{"compound": "wurtzite gallium monophosphide", "system": "(10-10) biaxial strain, ε = +0.8%", "measured": "GaP (F-43m): electron mass = 0.25 m_e (n-type, cyclotron mass, B along [100], pulsed-field cyclotron resonance)", "method": "GLLB-SC", "effective mass of electrons [m_e]": 0.19}
{"compound": "calcite-type magnesium carbonate", "method": "r²SCAN+rVV10", "effective mass of electrons [m_e]": 1.18}
{"compound": "Sr2HfSnO6", "space_group": "Fm-3m", "system": "under an applied pressure of 4 GPa", "method": "optB88-vdW", "effective mass of electrons [m_e]": 0.36}
{"compound": "Pb3ZrTi2O9", "space_group": "Pmm2", "system": "+1% biaxial strain in the (001) plane", "method": "GGA-PBEsol", "remark": "doubtful", "effective mass of electrons [m_e]": 1.07}